DFT results

| Crystal | Case | Method | Average Cr–C bond length [Å] | Closest approach of carbon and hydrogen atoms in different molecules [Å] | Closest approach of oxygen and hydrogen atoms in different molecules [Å] | Closest approach of oxygen and carbon atoms in different molecules [Å] | Closest approach of chromium and fluorine atoms in different molecules [Å] |
|---|---|---|---|---|---|---|---|
| solid Cr(C6H5F)(CO)3 (C6H5F has SMILES Fc1ccccc1) | crystal of discrete molecules packed in P21/c, 4 f.u. in the primitive cell | rev-vdW-DF2 | 2.092 | 2.72 | 2.46 | 3.05 | 3.98 |